DFT results

We ran PBEsol ΔSCF on r²SCAN+rVV10 geometries on a surface Al atom (bonded to 4 O, and to C of the adsorbate; 1.5 Å below the adsorbate-free surface's top heavy atom) beside intact adsorbed CH2 on a-Al2O3 (7.2 OH/nm²) (0.90 nm⁻² coverage) (remark: one small patch, and a learned potential made the glass; the surface is metastable, as it has a lower form; its calibration, in a metal, may not carry over; at best metastable, as a reacted form is lower; a bond of the surface opens) and found that its Al 2p3/2 core-level binding energy (CLBE, from the surface's pre-adsorption vacuum level, aligned to one measured peak) is 79.14 eV.